First-principles data

[DFT (PBEsol)] α-cristobalite SiO2(101) slab bearing 4.9 single silanols (≡Si-OH) per square nanometer of surface, band of the Hf-O stretch of OH bonded to Hf and Zn (one mode per cell) at the reacting site after the step Hf-O-H* + ZnEt2 → Hf-O-ZnEt* + C2H6 (earlier: HfCl4 binds at O-H and loses Cl as HCl, then H2O replaces the grafted group's Cl with OH, releasing HCl (three times)), 1.6 nm² surface cell (remark: not checked against measurements; another conformer than in r2SCAN+rVV10; the product may have lower forms): IR intensity per cell from the dynamic dipole normal to the surface = 18 km/mol